Calculations on CaNiC (P42/mmc) with r²SCAN yield a calculated VBM–CBM gap of 0.0 eV. With PBEsol+D3(BJ), we obtain for CaMg2AsP (P3m1) (1 + 1 superlattice) a calculated VBM–CBM gap of 1.3 eV. Calculations on tetragonal NaInS2 (I-42d, tetragonal) with HSEsol+SOC yield a calculated VBM–CBM gap of 3.0 eV. As measured, NaInS2 (R-3m) has a band gap of 2.3 eV. With HSE06, we obtain for In2AlGaS4 (C2) a calculated VBM–CBM gap of 1.6 eV. With r2SCAN+rVV10, we obtain for hexagonal W2TiMoTe8 (P-6m2, hexagonal) (-1.5% [11-20] uniaxial strain) a calculated VBM–CBM gap of 0.0 eV. With r²SCAN, we obtain for hexagonal Ti4GeC2P (P-6m2, hexagonal) (lattice fixed to that of Hf4GeC2P) a calculated VBM–CBM gap of 0.0 eV. Calculations on tetragonal La2RuCuC (P4/mmm, tetragonal) with HSE06 yield a calculated VBM–CBM gap of 0.0 eV. With HSE06, we obtain for triclinic CdHg5S2Se4 (P1, triclinic) ((001) plane strained biaxially by +1%, remaining dimensions unchanged) a calculated VBM–CBM gap of 0.2 eV. With WC, we obtain for Ti2ZnN MAX phase ((0001) plane strained biaxially by +2%, remaining dimensions unchanged) a calculated VBM–CBM gap of 0.0 eV. Calculations on gamma′-TiNi3 with HSE06 yield a calculated VBM–CBM gap of 0.0 eV. With r2SCAN+rVV10, we obtain for monoclinic Pb2Sn2HgS5 (Cm, monoclinic) ((010) plane strained biaxially by +1.5%, remaining dimensions unchanged) a calculated VBM–CBM gap of 0.7 eV. With PBEsol+DMFT, we obtain for HfRu2B2 (I4/mmm) a calculated VBM–CBM gap of 0.0 eV. With RS-DDH, we obtain for hexagonal lithium iodate (at 10 gigapascals) a calculated VBM–CBM gap of 5.1 eV. In the lab, LiIO3 (P63) at ambient pressure shows a band gap of 4.37 eV (298 K). With HISS, we obtain for monoclinic PtNb2S4Se2 (C2/m, monoclinic) a calculated VBM–CBM gap of 0.0 eV. Calculations on monoclinic CaSbO2Cl (P21/m, monoclinic) ((001) plane strained biaxially by -2%) with PBEsol yield a calculated VBM–CBM gap of 3.2 eV. Calculations on AuIn4AlSe8 (P-42m) with DD-r2SCANH yield a calculated VBM–CBM gap of 1.3 eV. Calculations on Zr3W2AlC2 (P3m1) with HSE03+SOC yield a calculated VBM–CBM gap of 0.0 eV. With DD-RSH-CAM, we obtain for RbCdGaBr6 (P312) (on the lattice of RbCdInBr6) a calculated VBM–CBM gap of 5.3 eV. With r²SCAN, we obtain for rhombohedral Ge4SSeTe2 (R3m, rhombohedral) (at 4.5 gigapascals) a calculated VBM–CBM gap of 0.3 eV. Calculations on orthorhombic cadmium selenate (Pmn21, orthorhombic) with HSE06 yield a calculated VBM–CBM gap of 4.2 eV. Calculations on tetragonal sodium tetraselenoantimonate (I-42m, tetragonal) with SCAN yield a calculated VBM–CBM gap of 1.8 eV. Calculations on monoclinic MgZn2Cd3Se3Te3 (Cm, monoclinic) with HSE06 yield a calculated VBM–CBM gap of 1.2 eV. With PBEsol, we obtain for monoclinic Lu6In3PN2 (C2/m, monoclinic) a calculated VBM–CBM gap of 0.0 eV. Calculations on tetragonal molybdenum oxide tetrachloride (I4, tetragonal) with DD-PBE0 yield a calculated VBM–CBM gap of 2.8 eV. With HSE06, we obtain for rhombohedral BaVO2 (R-3m, rhombohedral) (remark: not the ground state; doubtful) a calculated VBM–CBM gap of 0.8 eV. With RS-DDH, we obtain for Cu3TaSe3Te (R3m) a calculated VBM–CBM gap of 2.3 eV. With r²SCAN, we obtain for tetragonal ordered SrS0.25Se0.75 (P4/mmm, tetragonal) a calculated VBM–CBM gap of 2.7 eV. With r2SCAN+D3(BJ), we obtain for orthorhombic ordered Si0.5Ge0.5Cl2 (Pmn21, orthorhombic) a calculated VBM–CBM gap of 2.1 eV. With HSE06, we obtain for tetragonal Cs4Li4PoTe3 (I4mm, tetragonal) a calculated VBM–CBM gap of 2.8 eV. Calculations on Mg4Pt3AuGa2 (C2) (+3% biaxial strain in the (001) plane, other dimensions held) with r²SCAN yield a calculated VBM–CBM gap of 0.0 eV. With vdW-DF-C09, we obtain for Pb4SSe2Te (R3m) (+3% biaxial strain in the (11-20) plane) a calculated VBM–CBM gap of 0.4 eV. With PBEsol, we obtain for orthorhombic Ta2Au3 (Fmmm, orthorhombic) a calculated VBM–CBM gap of 0.0 eV.